DFT results

ordered Bi2Te0.75S2.25 in Pm / r²SCAN+D3(BJ) / m_h* (harmonic average over directions) 0.534 m_e / maximum zone-centre phonon frequency ω_max of the modelled cell 290.7 cm⁻¹